r2SCAN predicts that Hg substituting for Ga (site 4 of 6) in Ga6Se5S in P3m1 (1 in 24) (remark: doubtful) has a total magnetic moment per cell of 0.001 Bohr magnetons and a maximum local spin moment of 0.000 Bohr magnetons.

HSE06+D3 gives a sheet of RhPoBr in C2/m (3 layers) a VBM depth below vacuum of 5.46 eV.

HLE16 gives Hf2Pt2AlSb in I-42d a harmonic average of the effective mass of holes over crystal directions of 0.844 m_e.

r2SCAN predicts that Mg2Cd2Zn4AsTe7 in Cm (far configuration) has a computed largest energy gap near the Fermi level of 1.660 eV and a computed HOMO-LUMO energy gap ΔE_HL of 0.000 eV.

r2SCAN predicts that the (100) surface of Ba2CuN2 in I4/mmm (4.0 Å film) has a DOS within ~0.2 eV of E_F of 1.107 states/eV per atom.

r2SCAN gives a silver atom occupying a palladium lattice site in palladium diphosphide (PdP2) in Pa-3 (with 25% silver) a lattice constant a of 5.804 angstrom, a mean dopant–neighbour distance over the 6 closest atoms of 2.505 angstrom and a lattice volume change on a per-atom basis of 3.547 %.

MACE-MPA-0 (machine-learned potential) predicts that Cr3Pd2 in I4/mmm (remark: doubtful: it relaxed to a cell whose proportions differ from the given one's by over 8%) has a bulk modulus K of 138 GPa.

r2SCAN predicts that perovskite LuGaO3(1 0 0) in Pnma (slab thickness = 5.5 Å) has a VBM depth below vacuum of 6.06 eV.

r2SCAN predicts that HfTiNbMn3 in I4/mmm (remark: doubtful) has a D_calc of 9.066 g/cm3, an average nearest-neighbour interatomic distance of 2.652 angstrom, a lattice constant a of 4.354 angstrom, a c-axis length of 18.71 angstrom, an average bond length from Ti to its 14 closest atoms of 2.871 angstrom and an average bond length from Hf to its 14 closest atoms of 2.874 angstrom.

vdW-DF2 gives BeZn3S4(1 0 0) in I-42m (slab thickness = 10.5 Å) (remark: doubtful: it includes the strain energy of another functional's geometry) a specific surface energy of 1.25 J m⁻².

LDA gives the (10-10) surface of BaSr in P-3m1 (14.7 Å film) a DOS within ~0.2 eV of E_F of 1.821 states/eV per atom.

r2SCAN predicts that the (001) surface of CsVSe2 in C2/c (10.6 Å film) has a specific surface energy of 0.46 J m⁻².

r2SCAN gives AlPd11Sn4 in Ama2 (far configuration) a shortest Al–Al distance of 4.987 angstrom.

r2SCAN gives the (100) surface of Cs2MnF2Cl4 in I4/mmm (6.9 Å film) a VBM depth below vacuum of 6.92 eV.

WC predicts that Pt4Se3S in P-1 (remark: doubtful: it includes the strain energy of another functional's geometry) has a formation energy referenced to the P42/m phases of PtS and PtSe of 2.368 meV atom⁻¹.

LDA gives Mg2Cd3Se2Te3(0 1 0) in Imm2 (slab thickness = 6.7 Å) a computed band gap of 1.52 eV.

BEEF-vdW predicts that LaRuSn in C2/m (remark: doubtful: it includes the strain energy of another functional's geometry) has an E_f of -0.54 eV atom⁻¹.

PET-OMat-S (machine-learned potential) gives the (110) surface of RhCo4Al5 in P4/mmm (8.1 Å film) a specific surface energy of 1.99 J m⁻².

PBEsol predicts that a neutral scandium monovacancy (13-fold site) in Sc5Pd4Ge6 in C2/m (supercell size: 30 atoms) has a DOS within ~0.4 eV of E_F of 0.430 states/eV per atom.

OFR2 gives Lu substituting for Sc in K2ScRuO6 in Fm-3m (1 in 4) (remark: doubtful: it includes the strain energy of another functional's geometry) a ΔE_sub of 0.10 eV.

PET-OMat-S (machine-learned potential) gives Ti4GeC2Bi in P-6m2 a bulk modulus K of 125 GPa.

r2SCAN gives a neutral ruthenium-on-aluminum antisite (13-fold site) in RuGa2Al6 in P31m (27-atom supercell, referenced to the pure elements) a defect formation enthalpy ΔH_f of -0.22 eV.

BEEF-vdW predicts that orthorhombic nickel germanide(1 1 0) (slab thickness = 8.7 Å) has a DOS within ~0.2 eV of E_F of 0.458 states/eV per atom.

LDA gives an arsenic atom occupying a sulfur lattice site (site 1 of 2) in Cd5S3Se2 in Cm (1 out of 9) (remark: doubtful: it includes the strain energy of another functional's geometry) a ΔE_sub of 2.42 eV.